- LiBaSi (P6₃/mmc): PET-OMat-S (machine-learned potential) (remark: doubtful: it relaxed to a cell whose proportions differ from the given one's by over 8%; without LO-TO splitting) highest phonon wavenumber at q = 0 (without LO–TO splitting) 301 cm⁻¹
- IrCsTe₂ (P3̄m1): SevenNet-l3i5 (machine-learned potential) minimum optical phonon frequency ω_min at the Γ point (imaginary modes negative) 42.48 cm⁻¹
- Zn₂Be₂S₃Se (Pm): AM05 electron effective mass 0.53 m0
- AuNa (Cmcm): PET-OMAD-S (machine-learned potential) enthalpy of formation -0.18 eV/atom
- CaSrI₄ (P2/m), +2% equibiaxial strain in (100): rVV10 (remark: without LO-TO splitting) highest phonon wavenumber at q = 0 (without LO–TO splitting) 181 cm⁻¹
- Ta₄Nb₃HfGe₄ (Amm2): MACE-MPA-0 (machine-learned potential) cell volume per atom 17.7 A^3/atom
- HgCdS₂ (P3m1), 4/4 superlattice: DFT-r2SCAN cell volume per atom 25.7 A^3/atom
- Pb₂O₃ (P2₁/c), at a pressure of 12 GPa: DFT-HSE06 calculated energy band gap 1.94 eV
- ZnMgSi₂As₄ (Pc): PET-OMat-S (machine-learned potential) (remark: without LO-TO splitting) highest phonon wavenumber at q = 0 (without LO–TO splitting) 391 cm⁻¹
- Zr₃HfC₄ (Pm3̄m): DFT (LDA) enthalpy of formation -0.97 eV/atom
- AlIn₃Sc₂N₆ (Cmmm), fixed Sc₂Ga₃AlN₆ cell: DFT-r2SCAN calculated energy band gap 2.23 eV
- BeZnSnPbAs4 (I-4): MACE-MPA-0 (machine-learned potential) enthalpy of formation -0.10 eV/atom
- Ga₂Al₃ScN₆ (P3m1): mBJ calculated direct band gap 4.186 eV
- Rh₃AsP (I2₁2₁2₁): DFT (LDA) density of states N(E) averaged over approximately E_F ± 0.4 eV 0.566 states/eV per atom
- La₃N₂S (C2/m): DFT-PBEsol density of states N(E) averaged over approximately E_F ± 0.4 eV 0.252 states/eV per atom
- CdBe₂SSe₂ (Cmc2₁), fixed Be₂ZnSSe₂ cell: DFT-r2SCAN (remark: without LO-TO splitting) highest phonon wavenumber at q = 0 (without LO–TO splitting) 589 cm⁻¹
- SnZn₂GeO₆ (R3): DFT-r2SCAN minimum optical phonon frequency ω_min at the Γ point (imaginary modes negative) 119.4 cm⁻¹
- Sn₃Ti₄Y₄Ge (I4mm): DFT-r2SCAN (remark: doubtful) cell volume per atom 23.4 A^3/atom
- Ga₂ZnPd₂Sc (P3̄m1): DFT-HSE06 (remark: doubtful: it includes the strain energy of another functional's geometry) enthalpy of formation -0.74 eV/atom
- Zn₄Hg₂S₃Se₃ (P3m1), uniaxial strain ∥ [0001]: -1%: DFT-HSE06 strain averaged over the two transverse directions 0.283 %
- Cd₄MgS₅ (I4̄): DFT-r2SCAN calculated energy band gap 2.00 eV
- Rh₂MgCaN₂ (P4/mmm): DFT-HSE06 enthalpy of formation -0.38 eV/atom
- Y3Sc3PtSi2 (P-62m): HSE12 density of states N(E) averaged over approximately E_F ± 0.2 eV 0.984 states/eV per atom
- RuLa₂NaO₆ (C2/m): DFT-PBEsol (remark: not the ground state) net magnetic moment μ 0.30 μ_B/atom
- ZrGeS₃Te (P3m1), fixed ZrSnS₃Te cell: rVV10 (remark: without LO-TO splitting) highest phonon wavenumber at q = 0 (without LO–TO splitting) 305 cm⁻¹
- RbCsGeBr₄ (I4mm), +1% equibiaxial strain in (110): DFT-r2SCAN cell volume per atom 38.4 A^3/atom
- Al₃Cu₃NbW (P4mm): DFT-PBEsol C33 214.1 GPa, C44 90.41 GPa, Poisson's ratio (Hill) 0.309, speed of sound (longitudinal, polycrystalline) 5.549 km/s, polycrystalline transverse sound velocity 2.915 km/s, elastic Debye temperature θ_D 401.7 K
- RbBrCl₂ (R3̄m): PBE0 cell volume per atom 32.1 A^3/atom
- BaSeSO₆ (R3), +0.8% equibiaxial strain in (0001): r²SCAN+D3(BJ) cell volume per atom 22.7 A^3/atom
- TlSr₂IO₆ (R3): DFT-PBEsol electron effective mass 0.98 m0
- SnPb₄STe₄ (R3̄m): DFT-PBEsol cell volume per atom 31.3 A^3/atom
- Pd7In (I4/mmm), +3% uniaxial strain along [100]: GFN1-xTB (tight binding) strain energy per atom 2.125 meV per atom, uniaxial normal stress (compression negative) 1.398 GPa